ScRh (Pm-3m), at the lattice parameters of YRh; DFT (PBEsol); bulk modulus B: 64 GPa